Computed values

At the SevenNet-0+D3(BJ) (machine-learned potential) level, Rb4Al3GaO8 (P-4m2) shows a volume of 17 Å³/atom.
According to SevenNet-0+D3(BJ) (machine-learned potential), GaB5N5As (P1) has a volume of 12 Å³/atom.
According to WC, HfZrGe2O8 (Pm) has a volume of 11 Å³/atom.
According to PBE, Cd3In2SiO8 (Cm) has a volume of 14 Å³/atom.